According to RPBE//r2SCAN+rVV10, the removal of one surface atom as SiF(g) on initially bare Si0.5Ge0.5(100), with buckled dimers (p(2×2)), after adsorbing 1.6 F per nm² (1.23 nm² surface cell) (remark: not checked against measurements; an upper bound; one random arrangement of the alloy) has a removal energy (at the easiest site found, with any ligands taken from the surface) of 3.93 eV.
According to r2SCAN+rVV10 with PBEsol's Born charges and ε∞, anatase-type TiO₂ with Sn occupying 1 of the Ti sites in 8 formula units ((101) film at -2% biaxial strain, space group Cm, the ideal anatase cell's axes, single domain at 0 K and fixed strain) (remark: this method missed its lab check; r2SCAN+rVV10 missed a lab check of how strain shifts anatase's soft mode) has a polarization induced by 1 MV/cm (normal to the film, in the softer sense) of 5.17 μC/cm² and an energy density stored at 1 MV/cm (normal to the film, in the softer sense) of 2.59 J/cm³.
According to r2SCAN+rVV10, V_S–V_S (adjacent, opposite faces) in free-standing 1T-SnS₂ monolayer (remark: such values missed their lab check) has a transition level above valence band (0/-1) of 2.30 eV, a transition level below conduction band (0/-1) of -0.35 eV, a transition level relative to the vacuum level (0/-1) of -4.81 eV, a transition level above valence band (-1/-2) of 2.68 eV, a transition level below conduction band (-1/-2) of -0.73 eV and a transition level relative to the vacuum level (-1/-2) of -4.43 eV.
According to B2GP-PLYP-D3(BJ)//ωB97X-D3(BJ), the gas-phase dissociative electron attachment e⁻ + Sn(NMe2)3 → Sn(NMe2)2⁻ + NMe2 (remark: not checked against measurements) has a thermochemical threshold energy at 0 K of 0.39 eV.
According to ωB97M-V/SMD//B3LYP-D4, the Si(NH₂)₃-OSiH₃ + F⁻ reaction in water (Si–O cleavage, silicon oxynitride cluster model) (microsolvated by 3 extra waters, 1 mol/L etchant, associative route) (remark: this method missed its lab check) has a Gibbs energy barrier at 25 °C (largest rise from the reactants or any minimum reached first) of 69.3 kJ/mol, a log10 of the Eyring rate per bond in s⁻¹ (25 °C, 1 mol/L of etchant) of 0.6 and a log10 of the second-order Eyring rate constant per bond in L mol⁻¹ s⁻¹ (25 °C, dilute limit) of 0.6.
At the transition-state theory on r2SCAN+rVV10 level, the reaction O-H* + Ru(cymene)(chd) → O-Ru(chd)(cymene·H)* (Ru(cymene)(chd) = (1,3-cyclohexadiene)(p-cymene)ruthenium) at a full inhibitor layer of (dimethylamino)trimethylsilane (bound by SiMe3(NMe2) + H* → SiC3H9* + C2H7N; 2.8 per nm²) on a-SiO₂ slab with 4.1 surface OH per nm² (1.45 nm² slab cell, gas phase at 10 Pa) (remark: not checked against measurements; from a constrained structure, not a true saddle; includes a rearrangement of the surface; one patch of a glass that a learned potential made; the final products' energy is unknown; the slab has a lower form; with estimated vibrations) shows a log10 of the net rate per site in s⁻¹, ignoring competing reactions (150 °C) of -47.9, a log10 of the net rate per site in s⁻¹, ignoring competing reactions (250 °C) of -39.3 and a log10 of the net rate per site in s⁻¹, ignoring competing reactions (350 °C) of -33.4.
According to harmonic transition-state theory on rev-vdW-DF2, the surface step CCHCCHO* + O* → CCHCCO* + OH* on the (101̄5) face of ruthenium (remark: this method missed its lab check on barriers; a much lower path may exist) has a log10 of the forward rate constant in s⁻¹ (200 °C, per site at unit coverages) of -8.6, a log10 of the forward rate constant in s⁻¹ (300 °C, per site at unit coverages) of -4.7, a log10 of the forward rate constant in s⁻¹ (400 °C, per site at unit coverages) of -2.0 and a log10 of the backward rate constant in s⁻¹ (300 °C, per site at unit coverages) of -1.1.
At the HSE06 level, interstitial Au in diamond-cubic Ge (space group Fd-3m) (charge +1) shows a distance from Au to Ge (the 6 nearest Ge) of 2.54 Å.
At the PBE0-D3(BJ) level, gaseous YCp2H shows a dipole moment of 2.33 D, a HOMO energy of -6.27 eV, a calculated HOMO-LUMO gap of 4.88 eV, a zero-point energy of 451.5 kJ/mol, a standard entropy at 298 K of 434 J/(mol K) and a harmonic wavenumber of the strongest infrared band of 1398 cm-1.
At the rev-vdW-DF2 level, SiH₃SiH₂ on Ni(111) (remark: some starts fell apart, so it may be short-lived) shows a shortest bond from adsorbate Si to surface Ni of 2.19 Å, a shortest bond from adsorbate H to surface Ni of 1.58 Å, a longest Si-H bond length within the adsorbate of 1.73 Å and a Si-Si bond length within the adsorbate of 2.34 Å.
At the r2SCAN with HSE06 band edges level, an interstitial aluminum atom in zinc-blende boron monoarsenide (remark: a lower state may be missing) shows a transition level above valence band (+2/+1) of 0.95 eV and a transition level below conduction band (+2/+1) of 0.88 eV.
At the ωB97M-V//ωB97X-D3(BJ) level, gaseous Mn(O2CH) (name: (formato)manganese) shows a change in the cation's energy on relaxing from the neutral's geometry of -0.23 eV and a change in the anion's energy on relaxing from the neutral's geometry of -0.10 eV.
At the HSE06 + transition-state theory with a kT/h prefactor level, a trivalent silicon center bonded to two Si and one O near the interface of (001) silicon with a SiO₂ interlayer capped by HfO₂ (model 2) (0.5 Å into the Si from interface 1, the upper (001) face of Si against SiO2, total charge +1, reaction: Si-H + H in a bond of the channel → bare Si + H2) (remark: one path at one site in one model; this method missed its lab check) shows a log10 of the zero-point-corrected forward rate per second (at 125 °C) of -1.0, a log10 of the zero-point-corrected forward rate per second (at 400 °C) of 4.9, a log10 of the zero-point-corrected reverse rate per second (at 125 °C) of 2.9 and a log10 of the zero-point-corrected reverse rate per second (at 400 °C) of 7.2.
At the r2SCAN+rVV10 level, m-phase HfO₂ (P21/c) containing indium at 6.25% and tantalum at 6.25% of all cations (zero stress, one Hf₂₈In₂Ta₂O₆₄ special quasirandom structure (SQS)) (remark: not checked against measurements) shows a shortest edge of the pseudocubic cell of 5.088 Å, a middle edge of the pseudocubic cell of 5.180 Å and a longest edge of the pseudocubic cell of 5.258 Å.
At the r2SCAN ΔSCF on HSE06 geometries level, an O atom (bonded to 3 Al at 1.78 to 2.00 Å; 6.4 Å from the defect's centre; 5.0 Å into the amorphous Al2O3 from the interface at the Ga face (0001) of Al0.25Ga0.75N) at an O vacancy (charge +1; spin moment 1 μB; 3.2 Å into the amorphous Al2O3 from the interface at the N face (000-1) of Al0.25Ga0.75N) in a stack of Al2O3 on Al0.25Ga0.75N(0001) (remark: atoms' shifts narrowly missed their lab check; one small model of the interface; the glass has partly ordered; the mean of any spin-split line) shows a core-level O 1s binding-energy shift (relative to the mean line inside the amorphous Al2O3 without the defect) of -0.10 eV.
According to DD-PBE0 on HSE06 geometries, an interstitial carbon atom in zinc-blende gallium monoarsenide (space group F4̄3m, cubic) (charge 0, spin 1, about Cs symmetry, nucleus: As with 4 Ga at 2.42 to 2.46 Å, 4.91 Å from the atom with the most spin, mean of 2 alike) has a quadrupole coupling eQVzz/h of ⁷⁵As of 15.6 MHz and a net spin on the atom (in its Voronoi cell) of 0.032 electrons.
According to DD-r2SCAN, a niobium substitutional on hafnium in baddeleyite-type hafnium(IV) oxide (net spin moment: 1 μB for charge 0, 2 μB for charge -1) has a transition level above valence band (0/-1) of 4.87 eV and a transition level below conduction band (0/-1) of 1.71 eV.
At the LAK ΔSCF on r2SCAN geometries level, an In atom (with a share of the trapped electrons; neighbours O at 2.07, 2.15, 2.19 and 2.30 Å; nearest metal In at 2.96 Å; 1.95 Å from the defect) at an O vacancy (charge 0; the missing O was bonded to 3 In; nearest metals In at 1.9 Å, In at 2.0 Å, In at 3.0 Å, Zn at 3.3 Å and In at 3.6 Å) in amorphous InGaZnO4 of low density (4.75 g/cm³) (remark: not checked against measurements; a learned potential made the glass) shows a core-level In 3d binding-energy shift (relative to its element's mean in the defect-free film) of -0.67 eV.
At the PBEsol level, gallium-doped Hf₀.₅Zr₀.₅O₂, monoclinic P21/c polymorph, 6.25% cation-site substitution, 1.56% of O sites vacant as compensation (zero stress, one Hf₁₅Zr₁₅Ga₂O₆₃ special quasirandom structure (SQS)) (remark: not checked against measurements) shows a shortest edge of the pseudocubic cell of 5.114 Å, a middle edge of the pseudocubic cell of 5.162 Å and a longest edge of the pseudocubic cell of 5.290 Å.
At the rev-vdW-DF2 with HSE06 band edges level, O on Se's site in zinc-blende ZnSe (space group F-43m) (with the pure elements as reservoirs) (remark: not checked against measurements) shows a formation energy with Fermi level in mid gap of -0.90 eV and a most stable charge with Fermi level in mid gap of 0.00 e.
At the scalar-relativistic ωB97M-V level, an isolated pair of neutral Cr and Sn atoms (lowest electronic state found, head-on collision, by centre-of-mass energy) (remark: not checked against measurements) shows a distance of closest approach (at 1 eV) of 2.042 Å, a distance of closest approach (at 3 eV) of 1.894 Å, a distance of closest approach (at 10 eV) of 1.656 Å, a distance of closest approach (at 30 eV) of 1.405 Å, a distance of closest approach (at 100 eV) of 1.116 Å and a distance of closest approach (at 300 eV) of 0.847 Å.
At the optB88-vdW//rev-vdW-DF2 level, the NH₃ adlayer on the Mo/Si-terminated (110) surface of tetragonal MoSi₂ (surface cell area 1.25 nm²) (remark: not checked against measurements; the program warned about an electronic state) shows a mean adsorption energy per adsorbate (negative if bound) (5.6 per nm²) of -0.88 eV.
According to optB88-vdW//rev-vdW-DF2, the H-transfer step from adsorbed CH₃C(CH)O to the Mo(321) surface, CH₃C(CH)O* → CH₃C(C)O* + H* (remark: not checked against measurements) has a reaction energy (each species adsorbed separately) of -0.67 eV.
At the ωB97M-V/C-PCM//B3LYP-D4 level, the aqueous-phase hydrolysis of the Si-O linkage by water in the Si(OH)F₂-OSi(OH)₃ cluster representing SiO₂ (associative pathway in pure water, 3 extra explicit H2O) (remark: this method missed its lab check) shows a Gibbs energy barrier at 25 °C (largest rise from the reactants or any minimum reached first) of 42.8 kJ/mol and a log10 of the Eyring rate per bond in s⁻¹ (25 °C, in pure water) of 5.3.
According to r2SCAN on HSE06 geometries, an arsenic substitutional on aluminum in w-aluminium nitride (charge -3, spin 1/2, about C1 symmetry, nucleus: Al with 4 N at 1.81 to 1.90 Å, 3.22 Å from the atom with the most spin) (remark: this charge is never the stable one; the isotropic part lacks core polarization) has an isotropic ²⁷Al hyperfine coupling a of 32.6 MHz and an axial ²⁷Al hyperfine coupling b (A∥ = a + 2b) of 1.91 MHz.
According to HSE06, F on O's site next to a vacancy of Ge in rutile GeO2 (space group P42/mnm) (in its lowest form at each charge) (remark: the supercell may bias an open shell's anisotropy; not checked against measurements) has a lowest principal value of the elastic dipole (positive if it expands the crystal) (charge -2, Fermi level at the valence band top) of 2.0 eV, a middle principal value of the elastic dipole (positive if it expands the crystal) (charge -2, Fermi level at the valence band top) of 9.5 eV and a highest principal value of the elastic dipole (positive if it expands the crystal) (charge -2, Fermi level at the valence band top) of 15.0 eV.
According to ωB97M-V/SMD//B3LYP-D4, the aqueous cleavage of the Ge-Ge bond of GeH(GeH3)(OH)-GeH3 (a cluster model of germanium) by F⁻ (3 further explicit waters, etchant at 1 mol/L, an alternative to the lowest path found, associative path) (remark: this method missed its lab check; rough, as a constrained structure stands in for a saddle; ωB97M-V's barriers for Ge and SiGe are far above those from measured etch rates) has a Gibbs energy barrier at 25 °C (largest rise from the reactants or any minimum reached first) of 126.4 kJ/mol.
At the RPBE//rev-vdW-DF2 level, the surface reaction CH₂NH(a) → CHNH(a) + H(a) on the Si termination of TiSi(210) (unit cell axes b < c < a) (remark: not checked against measurements) shows a reaction energy (each species adsorbed separately) of 0.18 eV.
According to PBEsol on r2SCAN geometries, Co interstitial in hydrogenated amorphous silicon carbonitride (a-SiCN:H, 39 at.% H) (averaged over the lowest-energy site in each cell) (remark: not checked against measurements; the glass is a bond-switching model; this method may prefer other sites) has a transition level above valence band (+1/0) of 1.35 eV and a transition level above valence band (0/-1) of 1.84 eV.
At the ωB97M-V//r2SCAN+rVV10 level, the reaction Al* + 3 F* + Hhfac(g) → Al vacancy + AlF2(hfac)(g) + HF(g) at a top Al atom (originally bonded to 3 O and 3 F) on α-Al₂O₃(0001) slab with a fluorinated surface holding 15.3 F per nm² (1.37 nm² surface cell) (remark: r2SCAN+rVV10 missed its lab check on which materials etch) shows an overall reaction energy per atom removed of 3.74 eV.
At the B2GP-PLYP-D3(BJ)//ωB97X-D3(BJ) level, ion-pair production in the gas phase (e + FeOF → FeO⁺ + F⁻ + e) (remark: not checked against measurements; a ground state's spin is unsure) shows a thermochemical threshold energy at 0 K of 10.19 eV.
At the harmonic transition-state theory on r2SCAN+rVV10//rev-vdW-DF2 level, the reaction SiF3N(CH3)2* → N(CH3)2* + SiF3* on Si-terminated IrSi(011) (axes b < a < c) (remark: the same calculation in rev-vdW-DF2 missed its lab check on barriers) shows a log10 of the forward rate constant in s⁻¹ (200 °C) of 10.2, a log10 of the forward rate constant in s⁻¹ (300 °C) of 10.5, a log10 of the forward rate constant in s⁻¹ (400 °C) of 10.7, a log10 of the backward rate constant in s⁻¹ (300 °C, per site at unit coverages) of 1.5 and a log10 of the reaction probability per collision from the gas (300 °C) of 0.0.